First-principles data

* LiCu3TiS4 (space group P-43m): HISS K_0 50 GPa
* InAlS3 (space group C2/m): MACE-MPA-0+D3(BJ) (machine-learned potential) K_0 37 GPa
* Pb3CdTe3S (space group Pmmm): DFT (PBEsol) K_0 49 GPa
* Na4TlI5 (space group Immm): PET-MAD-S 1.6 (machine-learned potential) K_0 17 GPa
* MoAl7 (space group P2/m): EAM (force field) K_0 68 GPa
* In6NP4As (space group R3): SevenNet-l3i5+D3(BJ) (machine-learned potential) K_0 59 GPa
* ScAgSe2 (space group P2/m): DFT (PBEsol) K_0 59 GPa
* HfZr5C (space group Cm): PET-MAD-S 1.6 (machine-learned potential) K_0 90 GPa
* Ni2AuAg (space group Fm-3m): BEEF-vdW K_0 128 GPa
* BaSrAu2P2 (space group P-3m1): PET-OMAD-S (machine-learned potential) K_0 66 GPa
* Ba3In2O5Se (space group P4/mmm): HSE12s K_0 84 GPa
* V2Ru2Co3Pt (space group Fmmm): DFT (PBEsol) K_0 288 GPa
* Ca3PbF8 (space group Pm-3m): DFT (PBEsol) K_0 83 GPa
* Pb2Sn3HgSe6 (space group Cm): DFT (PBEsol) K_0 55 GPa
* HfNi4 (space group I4/m): MACE-MPA-0 (machine-learned potential) K_0 151 GPa
* CsLiTe (space group P4/nmm): PET-OMAD-S (machine-learned potential) K_0 16 GPa
* RaAu2Br6 (space group Immm): DFT (PBEsol) K_0 28 GPa
* TaTiW2 (space group Fm-3m): optB88-vdW K_0 221 GPa
* CoWF6 (space group R-3): DFT (PBEsol) K_0 17 GPa
* Cu2Al3 (space group P-3m1): r2SCAN meta-GGA K_0 118 GPa
* BaGa2Sb (space group P4mm): PET-OMat-S (machine-learned potential) K_0 31 GPa
* Al3BiSb2O6 (space group C2/m): MACE-MPA-0 (machine-learned potential) K_0 146 GPa
* Pd3Nb2O8 (space group P-1): DFT (PBEsol) K_0 66 GPa
* Au2AgAl (space group Cmmm): PET-OMAD-S (machine-learned potential) K_0 132 GPa
* W5Mo3 (space group P-4m2): EAM (force field) K_0 280 GPa
* Al7As2Sb5 (space group R3m): DFT (PBEsol) K_0 57 GPa
* Fr2MgH4 (space group I4/mmm): DFT (PBEsol) K_0 17 GPa
* LaYInCd (space group F-43m): MACE-MPA-0 (machine-learned potential) K_0 51 GPa
* LiHfIrSi (space group F-43m): DFT (PBEsol) K_0 178 GPa
* Sc6OsRu3Au2 (space group I4mm): PET-OMAD-S (machine-learned potential) K_0 133 GPa
* ZnSm2Y (space group P4mm): PET-OMat-S (machine-learned potential) K_0 40 GPa
* Zr3S2Se4 (space group R3): GFN1-xTB (tight binding) (remark: doubtful: it relaxed to a cell whose proportions differ from the given one's by over 8%) K_0 41 GPa